Calculated properties

monoclinic Ba8Bi3AsSe2 (P21/m, no. 11) by r2SCAN meta-GGA -> compression modulus 27 GPa
monoclinic ordered Mg0.5Zn0.5Sn0.5Ge0.5N2 (Pc, no. 7) by r2SCAN meta-GGA -> compression modulus 156 GPa
tetragonal LiMnO2 (I41/a, no. 88) by r2SCAN+U -> compression modulus 116 GPa
In2SCl4 (P-1) by r2SCAN+rVV10 -> compression modulus 21 GPa
orthorhombic Tc3Al5B (Cmcm, no. 63) by r2SCAN meta-GGA -> compression modulus 184 GPa
cubic Ti8Pt8Si7Sb (F-43m, no. 216) by GGA-PBEsol -> compression modulus 175 GPa
cubic Sc4PtSb4 (P-43m, no. 215) by r2SCAN meta-GGA -> compression modulus 81 GPa
tetragonal Ti4RuO2 (I4/mmm, no. 139) by r2SCAN meta-GGA -> compression modulus 206 GPa
monoclinic LiCd4Zn6InS12 (P2/m, no. 10) by r2SCAN+rVV10 -> compression modulus 55 GPa
monoclinic CrNb5Se8 (Pm, no. 6) by r2SCAN meta-GGA -> compression modulus 65 GPa
CsBO2 (R-3c) by r2SCAN meta-GGA -> compression modulus 27 GPa
Mg4GeBiI (P-3m1) by r2SCAN+rVV10 -> compression modulus 31 GPa